DFT results

Within GGA-PBEsol, a (110) slab of TiCo₃Al₂ (space group P4/mmm) (4.1 Å thick film) is found to have a mean NN distance of 2.419 Å, a slab thickness between the outermost nuclei of 2.323 Å and a shortest interatomic contact of 2.384 Å.
Within r²SCAN, a (101̄1) slab of Zr₃O₂ (space group R3̄c) (13.8 Å thick film) is found to have a mean NN distance of 2.208 Å, a slab thickness between the outermost nuclei of 12.76 Å and a shortest interatomic contact of 2.092 Å.
A (100) slab of BaMg₂Si₂ (space group I4/mmm) (9.2 Å thick film) was studied in r²SCAN, where its mean NN distance equals 2.720 Å, its slab thickness between the outermost nuclei equals 7.010 Å and its shortest interatomic contact equals 2.383 Å.
Within r²SCAN, a (110) slab of Mg₄AgIn₅ (space group P4/mmm) (9.1 Å thick film) is found to have a mean NN distance of 3.063 Å, a slab thickness between the outermost nuclei of 7.134 Å and a shortest interatomic contact of 2.856 Å.
Within r²SCAN, a (101̄0) slab of YNi₂Ga (space group P6₃/mmc) (10.6 Å thick film) is found to have a mean NN distance of 2.477 Å, a slab thickness between the outermost nuclei of 9.033 Å and a shortest interatomic contact of 2.395 Å.
A (100) slab of CoNi (space group Pnma) (8.5 Å thick film) was studied in r²SCAN, where its mean NN distance equals 2.402 Å, its slab thickness between the outermost nuclei equals 6.811 Å and its shortest interatomic contact equals 2.380 Å.
A (100) slab of ScB₄ (space group P4/mbm) (10.4 Å thick film) was studied in r²SCAN, where its mean NN distance equals 1.814 Å, its slab thickness between the outermost nuclei equals 9.417 Å and its shortest interatomic contact equals 1.571 Å.
A (100) slab of CuIrS₂ (space group C2/m) (17.5 Å thick film) was studied in HSE, where its mean NN distance equals 2.293 Å, its slab thickness between the outermost nuclei equals 16.76 Å and its shortest interatomic contact equals 2.198 Å.
Within HSE, a (001) slab of LuNbO₄ (space group C2/m) (13.5 Å thick film) is found to have a mean NN distance of 1.940 Å, a slab thickness between the outermost nuclei of 13.27 Å and a shortest interatomic contact of 1.697 Å.
A (110) slab of VNi₂Al₃ (space group P4/mmm) (5.9 Å thick film) was studied in r²SCAN (remark: doubtful), where its mean NN distance equals 2.441 Å, its slab thickness between the outermost nuclei equals 4.387 Å and its shortest interatomic contact equals 2.372 Å.
A (110) slab of TiRh₅Ga₄ (space group P4/mmm) (4.2 Å thick film) was studied in r²SCAN, where its mean NN distance equals 2.588 Å, its slab thickness between the outermost nuclei equals 2.280 Å and its shortest interatomic contact equals 2.559 Å.
The (100) surface of Au2Cu2Sn (space group P4/mbm) (13.8 Å film) was studied in r²SCAN, where its mean NN distance equals 2.614 Å, its slab thickness between the outermost nuclei equals 12.30 Å and its shortest interatomic contact equals 2.530 Å.
A thin film exposing the (100) face of CaAu₂GaAl (thickness ~8 Å, In replacing the outermost Al atoms) was studied in GGA-PBEsol, where its mean NN distance equals 2.681 Å, its distance between the outermost atomic planes equals 7.175 Å and its distance from a substituent to the closest unsubstituted atom of the slab equals 2.776 Å.
A (010) slab of Tl₂Cu₂ZrS₄ (space group C2/m) (3.7 Å thick film) was studied in HSE, where its mean NN distance equals 2.424 Å, its slab thickness between the outermost nuclei equals 3.330 Å and its shortest interatomic contact equals 2.243 Å.
A (110) slab of Ca₃MgIn₄ (space group P4/mmm) (10.5 Å thick film) was studied in r²SCAN, where its mean NN distance equals 3.200 Å and its shortest interatomic contact equals 3.021 Å.
A (101) slab of Ti₄Pd₄Au₃ (space group I4/mmm) (9.9 Å thick film) was studied in r²SCAN, where its mean NN distance equals 2.618 Å, its slab thickness between the outermost nuclei equals 9.076 Å and its shortest interatomic contact equals 2.502 Å.